Calculated properties

YSi2NbO8 (space group I-4)
functional: r2SCAN
remark: doubtful: it includes the strain energy of another functional's geometry
formation energy: -3.11 eV/atom

stolzite (PbWO4)
functional: PBEsol
formation energy: -1.94 eV/atom
expt.: formation enthalpy = -268.1 kcal/mol (stolzite)

Sr2AgInO4 (space group P4/mmm)
functional: AM05
formation energy: -1.82 eV/atom

ZnSnO2 (space group P4mm)
functional: PBE+D3(BJ)
formation energy: -1.15 eV/atom

CsMnCl3 (space group R3m)
functional: SevenNet-0 (machine-learned potential)
formation energy: -1.58 eV/atom
expt.: CsMnCl3 (CsMnCl3-I, rhombohedral, R-3m): formation enthalpy = -228.8 kcal/mol (298 K, solution calorimetry)

MnCoB2 (space group I-4m2)
functional: PET-OMat-S (machine-learned potential)
formation energy: -0.44 eV/atom

La2Au4AgPb (space group R-3m)
functional: MACE-MPA-0 (machine-learned potential)
formation energy: -0.63 eV/atom

FeZn3Ni3Ge (space group P4mm)
functional: MACE-MPA-0 (machine-learned potential)
formation energy: -0.10 eV/atom

MnZn4S5 (space group P3m1)
functional: SevenNet-l3i5 (machine-learned potential)
formation energy: -0.76 eV/atom

TiNiGe2Si2 (space group C2)
functional: r2SCAN
formation energy: -0.02 eV/atom

SiGa (space group I-4m2)
functional: MS2
remark: doubtful: it includes the strain energy of another functional's geometry
formation energy: 0.38 eV/atom

CuV2O6 (space group C2/m)
functional: BLYP
formation energy: -2.11 eV/atom

IrCu (space group P-6m2)
functional: PBEsol
formation energy: 0.15 eV/atom

AlCdInO4 (space group R3m)
functional: PBEsol
formation energy: -1.93 eV/atom

CsCl-type InRh
functional: vdW-DF-C09
formation energy: -0.39 eV/atom

PbSn (space group Pm-3m)
functional: PET-OMAD-S (machine-learned potential)
formation energy: 0.03 eV/atom

K6CSe (space group P-6m2)
functional: PBEsol
formation energy: 0.27 eV/atom

BaSrZr2O6 (space group P4/mmm)
functional: PBEsol
formation energy: -3.36 eV/atom

MgSiP2 (space group Pna21)
functional: LDA
formation energy: -0.43 eV/atom

SrTaNb2O6 (space group Amm2)
functional: LAK
remark: doubtful: it includes the strain energy of another functional's geometry
formation energy: -2.57 eV/atom

TiSnSi2O8 (space group P3), P3 order with 50% unlike pairs
functional: MACE-MPA-0 (machine-learned potential)
formation energy: -2.62 eV/atom

SnSSe, nanosheet
functional: PET-OMat-S (machine-learned potential)
formation energy: -0.36 eV/atom

Gd3EuB24 (space group P4/mmm)
functional: PBE+U
formation energy: -0.43 eV/atom

Sn3Ge (space group C2/m)
functional: SevenNet-0 (machine-learned potential)
remark: doubtful: it relaxed to a cell whose proportions differ from the given one's by over 8%
formation energy: 0.09 eV/atom

HfZr3N4 (space group P-6m2)
functional: rVV10
remark: doubtful: it includes the strain energy of another functional's geometry
formation energy: -1.72 eV/atom

TlSbTe2 (space group R-3m)
functional: PET-OMat-S (machine-learned potential)
formation energy: -0.23 eV/atom

SnPtS4, sheet
functional: PBE
remark: doubtful: it includes the strain energy of another functional's geometry
formation energy: -0.39 eV/atom

Nb2WSnSe8 (space group Imm2)
functional: LDA
formation energy: -0.52 eV/atom

InWO3 (space group Pm-3m), started as Pm-3m
functional: PBEsol
formation energy: -1.62 eV/atom

IrCoSi2 (space group Pmc21)
functional: PET-OMat-S (machine-learned potential)
formation energy: -0.60 eV/atom

InAl5N6 (space group Cm)
functional: PBEsol
formation energy: -1.21 eV/atom

MgNb2O5 (space group Cmcm)
functional: SevenNet-l3i5 (machine-learned potential)
formation energy: -2.44 eV/atom